Calculated properties

Within PBEsol ΔSCF on r²SCAN+rVV10 geometries, a Hf atom (bonded to 4 Cl, and to O and F of the surface) of intact adsorbed HfCl4 on fluorinated monoclinic HfO2(001), with 7.6 bridging F per nm² (coverage 0.95 per nm²) (remark: its lab check passed, but had no case like this; one of several forms of this termination; the surface is metastable, as it has a lower form; less sure for a transition metal in a compound) is found to have a ΔEB(Hf 4f7/2) relative to the substrate line of 0.46 eV.